Simulation summary

DFT (PBEsol) run on orthorhombic ErTiC4 (erbium titanium carbide) (Pmmm) finished: calculated density = 7.885 g/cm^3, average nearest-neighbor distance = 1.838 angstrom, a-axis length = 2.643 angstrom, unit-cell edge length b = 3.434 angstrom, lattice constant c = 6.105 angstrom, avg. NN distance at the Ti site (12 neighbors) = 2.296 angstrom